Calculated properties

formula, space group, system, theory, remark, result
Ge, -, "nearest-neighbor H_{i}–V_{Ge} pair, at the measured lattice, charge -2, spin 1/2, about Cs symmetry, nucleus: Ge with 3 Ge at 2.47 to 2.54 Å and 1 H at 2.64 Å, with the most spin, mean of 2 alike", hybrid DFT (HSE06), probably depends on the cell's size; sensitive to the k-mesh; the isotropic part lacks core polarization, ⁷³Ge principal hyperfine coupling constant of smallest magnitude -165 MHz; ⁷³Ge A-tensor principal component (second largest in magnitude) -167 MHz; principal ⁷³Ge HFCC of greatest magnitude -187 MHz
amorphous In-Ga-Zn oxide (In:Ga:Zn = 1:1:4), -, "Zn atom (bonded to 4 O; 2.60 Å from the defect) at an O vacancy holding two H (charge 0; as two H on metals; the missing O was bonded to 1 In, 1 Ga and 2 Zn; nearest metals Ga at 1.8 Å, Zn at 2.1 Å, In at 2.4 Å, Zn at 2.6 Å and Ga at 3.3 Å)", DFT (r2SCAN), such values missed their lab check; a learned potential made the glass, ⁶⁷Zn quadrupolar coupling constant C_Q -18.2 MHz; ηQ 0.68
amorphous indium gallium oxide with an atomic In:Ga ratio of 2:1, -, "O atom (bonded to 3 In; 2.92 Å from the defect) at an O vacancy with one H 2.6 Å away (charge -1; as H on metal; the missing O was bonded to 2 In and 1 Ga; the metals nearest to the vacant site are In at 1.4 Å, In at 1.9 Å, Ga at 2.2 Å, In at 3.4 Å and In at 3.4 Å)", DFT (r2SCAN), "not checked against measurements; a learned potential made the glass; metals trap two of the electrons, and in HSE06 such forms are almost never as stable as charge +1; without the cell's charged background, about 0.2 eV higher per unit of positive charge; with the core hole its sign may differ", "O 1s binding energy shift in the initial-state approximation, relative to the O mean in the pristine film -0.60 eV; initial-state contribution to the O 1s binding energy shift, referenced to the same atom with no defect present -0.20 eV"
monoclinic HfO2, -, "nearest-neighbor Lu_{Hf}–Lu_{Hf} pair, net spin 1 μB at charge +1 and 0 μB at charge 0", HISS, the host also self-traps holes; such values missed their lab check, "vertical optical ionization energy, hole to the valence band, initial charge state +1 2.46 eV"
H interstitial defect in the vicinity of the orthorhombic Hf0.5Zr0.5O2(100)/a-Al2O3 interface, -, "3.5 Å into the amorphous Al2O3 from interface 1, bonded to 1 O at charge +1, bonded to 2 Al at charge -1", hybrid DFT (HSE06), one site in one model, "net spin magnetic moment in charge state 0 1 μ_B; IAO charge on the hydrogen atom (q = 0) 0.04 e; largest Hirshfeld-projected spin on any one atom, an H atom, charge state 0 0.40 μ_B"
Cl at the (21-31) twin boundary in hcp Ru, -, one solute atom per 0.93 nm², RPBE, only its sign in r2SCAN was checked against measurements, "Rice-Wang change in work of separation per solute atom, solute left in its as-cleaved position (negative if embrittling) -3.62 eV"
Si, -, "nearest-neighbor Ni_{i}–In_{Si} pair, net spin 0 μB at charge +1 and 1 μB at charge 0", HISS, a lower electronic state was found; such values missed their lab check, photoluminescence linewidth at 0 K for recombination of a conduction-band electron with the defect in charge state +1 0.14 eV
aqueous-phase acidic hydrolysis of the silicon–nitrogen bond by H3O⁺ in silicon nitride modeled as the Si(NH2)3-NH2 cluster, -, "no further explicit waters, etchant at 1 mol/L, associative path", B3LYP-D4/C-PCM, this method missed its lab check; with so few waters the barrier may be far off; ωB97M-V's Si-N barriers are far below those from measured etch rates, free energy rise between the two structures that determine the ωB97M-V barrier (25 °C) 78.7 kJ/mol
gas-phase reaction Ti(N(CH3)2)4 + cyclo[NHSiH2NHSiH2] → Ti(NHSiH2NHSiH2N(CH3)2)(N(CH3)2)3, -, second reactant: a molecular model of a silazane ring of two Si; surface modeled: silicon nitride, ωB97X-D3(BJ), a structure keeps a stray imaginary mode, length of the reacting Si–N bond in the second reactant 1.73 Å; MBO of the reacting Si–N bond in reactant 2 1.05; second reactant's Hirshfeld charge on the reaction-site silicon atom 0.42 e
SiO2/Si0.75Ge0.25(001) strained to Si, -, Ge atom (bonded to 3 Si at 2.39 to 2.47 Å; 2.1 Å from the defect's centre; 7.4 Å into the Si0.75Ge0.25 from the interface) at a Ge vacancy (charge -1; spin moment 1 μB; 6.3 Å into the Si0.75Ge0.25 from the interface) in a stack, HSE06 ΔSCF, atoms' shifts narrowly missed their lab check; one small model of the interface; the alloy is an ordered stand-in; the mean of any spin-split line, Ge 2p XPS chemical shift relative to the average binding energy inside defect-free Si0.75Ge0.25 -0.84 eV
alpha-quartz SiO2, P3221, "B on Si's site next to interstitial Li, in its lowest form at each charge", DD-r2SCAN, the supercell may bias an open shell's anisotropy; not checked against measurements, "strain derivative of the defect formation energy, dE_f/dε, for biaxial tension in the (001) plane, q = +1, EF at the VBM -5 meV/%; strain derivative of the defect formation energy for uniaxial stress along [100] (tensile strain positive), charge state +1, EF at the VBM, minimum over defect orientations -38 meV/%; formation energy change per unit tensile strain under [100] uniaxial stress, highest value over orientations, q = +1, EF at the valence band maximum 30 meV/%"
*TiF4 → *TiF3 + *F on the Si/Ti-terminated Ti5Si3(0001) facet, -, -, RPBE//rev-vdW-DF2, the program warned about an electronic state; the saddle has no imaginary mode on a rigid slab; the top lies below the separated reactants or products, activation energy (Ea) relative to the adsorbed reactant state -0.01 eV
gas-phase dissociative ionization e⁻ + MoCl3(NCMe) → MoCl2(NCMe) + Cl⁺ + 2 e⁻, -, NCMe: acetonitrile, CCSD(T)//ωB97X-D3(BJ), not checked against measurements, thermochemical threshold at 0 K 15.86 eV
"three-step thermal ALD process for Mo2N with a MoBr4 dose, a H2 dose and a NH3 dose, in that order, on Mo/N-terminated β-Mo2N(001)", -, "doses: 10 Pa for 2 s then 100 Pa for 10 s then 100 Pa for 10 s, with 5 s purges", a mean-field microkinetic model on optB88-vdW//rev-vdW-DF2 (worse than guessing on published processes), "this model missed its lab check; the model lacks some of a nitride's states, so a lack of growth may be false; growth from the precursor alone may be false; saturation is unsure, as dense layers rebuild the surface; self-limited growth, off the film's composition", net areal density of Mo atoms added per cycle at 300 °C 0.40 atoms/nm²; net areal density of N atoms added per cycle at 300 °C 0.40 atoms/nm²
cubic diamond (C), -, "Mn_{i} defect, charge +1", HSE06 (partly with r2SCAN force constants) + T-matrix, "not checked against measurements; from a small supercell, whose images affect the defect strongly", "first (lowest) phonon-scattering resonance frequency, from phase shifts, whether sharp or broad 6.1 THz"
vacuum-separated ZrO2 (011) slab containing 8 cation planes and constructed from the non-centrosymmetric orthorhombic structure (space group Pca2_1), -, "polar axis c, with 1 × (O²⁻ added on the positive face and O²⁻ taken off on the negative face) per 38 Å² cell", HSE06 on r2SCAN+rVV10 geometries, not checked against measurements; includes the effect of the field from its faces' net charge; the bare film is only metastable; it may have no barrier to the lower form; only metastable, "formation energy per surface charge pair, referenced to the bare film (negative values are favorable) 0.215 eV"